Crystal	Space group	System	Method	Remark	Result	expt.
Fe4Ir	I4/m	+1% uniaxial strain along [110]	HSE06	-	net magnetic moment μ 2.6 μ_B/atom	-
CaInICl2	Cmc21	-	vdW-DF-cx	-	hole effective mass (harmonic mean over directions) 2.442 m_0; mixing enthalpy with respect to Cmcm CaInCl$_3$ and Cmcm CaInI$_3$ 5.860 meV/atom	-
SiGe	Pmma	-	WC	-	theoretical bandgap energy 0.3 eV	Si0.5Ge0.5 (alloy, amorphous): optical gap 1.45 eV (film, hydrogenated a-Si,Ge:H, about 50 at.% Ge, glow discharge, Tauc plot)
Mg$_5$CdPt$_4$Au$_2$	I4/mmm	pressurized to 15 GPa	PBEsol	without LO-TO splitting	highest Γ-point phonon frequency 366 cm^-1	-
Ca$_2$Cu$_3$	P-3m1	-	PET-MAD-S 1.6 (machine-learned potential)	-	C44 11.28 GPa; Poisson's ratio (Hill) 0.284; polycrystalline P-wave velocity 4.139 km s⁻¹; isotropic aggregate V$_S$ 2.272 km s⁻¹; Debye temperature derived from elastic moduli 261.7 K	-
zirconium monogermanide (ZrGe)	P6$_3$/mmc	-	r²SCAN	-	mean atomic volume 20 Å³ per atom	-
Cu$_2$GaGe$_3$	P-4m2	-	GAM	-	mean atomic volume 18 Å³ per atom	-
ilmenite cadmium metastannate	R-3	-	HSEsol+SOC	-	theoretical smallest direct gap 2.955 eV	band gap 3.07 eV (ilmenite)
IrRh$_3$	P-6m2	-	RPA@r2SCAN	-	E$_f$ 0.0 eV atom⁻¹	-
TiSTe	P-3m1	-3% biaxial strain in the (0001) plane	r2SCAN+rVV10	-	theoretical bandgap energy 0.0 eV	-
tantalum monocarbide (TaC)	P-62m	-	WC	-	mean density of states in a window of roughly ±0.4 eV centred on E$_F$ 0.575 states/eV per atom	-
Nb$_4$InGaC$_2$	P-6m2	-	MACE-MPA-0 (machine-learned potential)	-	E$_f$ -0.5 eV atom⁻¹	-
Heusler YPd$_2$Sn	-	-	AM05	without LO-TO splitting	highest Γ-point phonon frequency 175 cm^-1	-
TiSi3C4	Amm2	-	M08-SO	-	theoretical bandgap energy 4.8 eV	-
SnGe3	P-4m2	+1% biaxial strain in the (001) plane, other dimensions held	HSE06	-	theoretical bandgap energy 0.0 eV	-
YNiCdSi$_2$	I-4m2	-	optB86b-vdW	-	E$_f$ -0.5 eV atom⁻¹	-